Calculated properties

| compound | symmetry | functional | remark | result |
|---|---|---|---|---|
| C11H8BrN3O | P-1 | r2SCAN+rVV10 shifted to the HSE06 gap | - | n(0) 1.88; high-frequency dielectric constant 3.54; refractive index n (λ = 589 nm) 1.96; optical anisotropy Δn in the long-wavelength limit 0.600; 589 nm birefringence 0.721; Abbe number V_d 13 |
| Zn3CoSc2 | R-3m | r²SCAN | metallic, and in good metals electrons carry most of the heat | B/G ratio 1.71; P-wave velocity V_P 5.42 km s⁻¹; transverse elastic wave velocity v_t 3.11 km s⁻¹; mean sound velocity v_m 3.45 km s⁻¹; θ_Debye 410 K; κ_L,min 1.0 W/(m·K) |
| RhSr2Si3 | Fmmm | r²SCAN | - | Rh 4d orbital occupancy per atom 8.6; centroid of the occupied Rh 4d PDOS (E_F = 0) -2.23 eV; Si 3p orbital occupancy per atom 3.2; centroid of the occupied Si 3p PDOS (E_F = 0) -2.68 eV |
| PuNp2S6 | Immm | r²SCAN | - | ΔE_f -1.85 eV/atom |